{"formula": "a free-standing (001) film of 7 cation layers cut from tetragonal (P42/nmc) Hf0.5Zr0.5O2", "case": "indexed on a 3.6 × 3.6 × 5.2 Å cell, Hf and Zr in alternate planes, bare", "xc": "HSE06 on r2SCAN+rVV10 geometries", "remark": "not checked against measurements; the k-mesh can miss a band edge", "electron affinity from the bulk CBM, averaged over both surfaces [eV]": 3.03}
{"formula": "freestanding ZrO2 membrane with (001) faces and 6 cation layers, derived from the polar oIII polymorph (Pca2_1)", "case": "bulk P ∥ c, 1×2 cell, 3 × [OH⁻(ads) on the +P face, H⁺(ads) on the −P face] per 53 Å² cell", "xc": "HSE06 on r2SCAN+rVV10 geometries", "remark": "not checked against measurements; sensitive to the arrangement of H; the k-mesh can miss a band edge", "bulk-based EA of the positively polarized surface [eV]": 2.51, "bulk-referenced electron affinity (negative polarization face) [eV]": 1.94}
{"formula": "substrate-free HfO2 film 8 cation layers thick, cut parallel to the (-101) plane of the monoclinic P21/c crystal", "case": "3 O replaced by 2 F apiece on each surface per 35 Å² cell", "xc": "r2SCAN+rVV10", "remark": "not checked against measurements; the k-mesh can miss a band edge", "electron affinity from the bulk CBM, averaged over both surfaces [eV]": 3.88}
{"formula": "free-standing (100) nanosheet of β-Ga2O3 (C2/m) containing 3 layers of cations", "case": "indices in the a, b, c = 12.2, 3.0, 5.8 Å setting, adsorbate-free", "xc": "HSE06 on r2SCAN+rVV10 geometries", "remark": "not checked against measurements; the k-mesh can miss a band edge", "electron affinity (E_vac − bulk E_C), higher-E_vac face [eV]": 6.11, "electron affinity χ of the lower-E_vac face, referenced to the bulk conduction band minimum [eV]": 3.91}
{"formula": "unsupported (112) thin film of I41/amd anatase TiO2 with a thickness of 3 metal-atom layers", "case": "clean slab", "xc": "one-shot HSE06 on r2SCAN+rVV10 orbitals and geometries", "remark": "not checked against measurements; one-shot gaps come out too wide in this compound; the k-mesh can miss a band edge", "electron affinity from the bulk CBM, averaged over both surfaces [eV]": 4.83}
{"formula": "freestanding GaN thin film with (11-20) orientation and 3 cation layers derived from the wurtzite structure (P63mc)", "case": "clean slab", "xc": "HSE06 on r2SCAN+rVV10 geometries", "remark": "not checked against measurements; the k-mesh can miss a band edge", "electron affinity from the bulk CBM, averaged over both surfaces [eV]": 3.05}
{"formula": "isolated Al2O3(-201) slab of 8 cation layers built from the θ phase (C2/m)", "case": "indices in the a, b, c = 11.8, 2.9, 5.6 Å setting, adsorbate-free", "xc": "r2SCAN+rVV10", "remark": "not checked against measurements; the k-mesh can miss a band edge", "electron affinity from the bulk CBM, averaged over both surfaces [eV]": 2.73}
{"formula": "a free-standing (0001) film of 10 cation layers cut from layered hexagonal (P63/mmc) ZnO", "case": "indexed on a 3.4 × 3.4 × 4.4 Å cell, bare", "xc": "r2SCAN+rVV10", "remark": "not checked against measurements; the k-mesh can miss a band edge", "electron affinity from the bulk CBM, averaged over both surfaces [eV]": 4.28}